{"formula": "YAlO3", "sg": "P3m1", "case": "-1% (0001) biaxial strain", "xc": "PBEsol", "energy relative to the unstrained cell [meV/atom]": 2.250, "mean in-plane stress, positive in tension [GPa]": -3.022}
{"formula": "AlGa5P6", "sg": "Pm", "case": "+3% (001) biaxial strain", "xc": "GFN1-xTB (tight binding)", "energy relative to the unstrained cell [meV/atom]": 17.57, "mean in-plane stress, positive in tension [GPa]": 4.008}
{"formula": "Hg2SnCdSe4", "sg": "Pmmm", "case": "-1.5% (001) biaxial strain", "xc": "PBEsol", "energy relative to the unstrained cell [meV/atom]": 3.559, "mean in-plane stress, positive in tension [GPa]": -1.582}
{"formula": "AlAg", "sg": "P-6m2", "case": "+2.4% strain along [0001], no Poisson relaxation", "xc": "PBEsol", "remark": "doubtful", "energy relative to the unstrained cell [meV/atom]": 5.537}
{"formula": "SiGe", "sg": "P21/m", "case": "+2.4% (001) biaxial strain", "xc": "CHGNet 0.3.0 (machine-learned potential)", "energy relative to the unstrained cell [meV/atom]": 3.839, "mean in-plane stress, positive in tension [GPa]": 1.133}
{"formula": "BiNaCs2I6", "sg": "Fm-3m", "case": "(111)-plane biaxial strain: +1.5%, cell clamped out of plane", "xc": "PET-MAD-S 1.6 (machine-learned potential)", "energy relative to the unstrained cell [meV/atom]": 1.952, "mean in-plane stress, positive in tension [GPa]": 0.416}
{"formula": "Ba2NdSbO6", "sg": "R-3", "case": "-3.6% uniaxial strain along [0001]", "xc": "CHGNet 0.3.0 (machine-learned potential)", "energy relative to the unstrained cell [meV/atom]": 7.478, "uniaxial stress, positive in tension [GPa]": -4.046}
{"formula": "NiCoSi4", "sg": "P4/mmm", "case": "-1.5% (001) biaxial strain", "xc": "CHGNet 0.3.0 (machine-learned potential)", "energy relative to the unstrained cell [meV/atom]": 2.194, "mean in-plane stress, positive in tension [GPa]": -1.732}
{"formula": "Cd2SeTe", "sg": "R-3m", "case": "-1.2% (0001) biaxial strain", "xc": "PET-MAD-S 1.6 (machine-learned potential)", "energy relative to the unstrained cell [meV/atom]": 2.244, "mean in-plane stress, positive in tension [GPa]": -1.173}
{"formula": "Ni3FeB4", "sg": "Pm", "case": "shear strain of +3.6% between the [010] and [001] directions", "xc": "MACE-MPA-0 (machine-learned potential)", "energy relative to the unstrained cell [meV/atom]": 4.613, "shear stress [GPa]": 5.180}
{"formula": "Al3B5C", "sg": "Amm2", "case": "(001)-plane biaxial strain: +3%, cell clamped out of plane", "xc": "PET-OMAD-S (machine-learned potential)", "energy relative to the unstrained cell [meV/atom]": 20.47, "mean in-plane stress, positive in tension [GPa]": 12.03}
{"formula": "Cu6SbAsS8", "sg": "Pm", "case": "+1.2% biaxial strain in the (100) plane", "xc": "PET-OMAD-S (machine-learned potential)", "energy relative to the unstrained cell [meV/atom]": 2.313, "mean in-plane stress, positive in tension [GPa]": 1.693}